* Ir2Co3 [P-6m2, #187], substitutional Ni impurity at the Ir site (site 1 of 2), Ni doping level: 25%: LDA electronic DOS in a window of about ±0.4 eV centered on the Fermi energy 1.296 states/eV per atom, spin polarization ratio near the Fermi energy -13.50 %, total spin magnetic moment of the cell 9.741 μ_B, maximum local spin moment 1.650 μ_B
* Nb4VGe3 [I4/mcm, #140]: N12 electronic DOS in a window of about ±0.4 eV centered on the Fermi energy 0.640 states/eV per atom
* YbCoIn5 [P4/mmm, #123], neutral antisite In on the Yb sublattice, 28-atom simulation cell: HSE03 (remark: doubtful) electronic DOS in a window of about ±0.4 eV centered on the Fermi energy 0.412 states/eV per atom
* Ba2MgAg2 [P4/mbm, #127], substitutional Li impurity at the Mg site, 1 out of 6: HSE06 electronic DOS in a window of about ±0.4 eV centered on the Fermi energy 0.609 states/eV per atom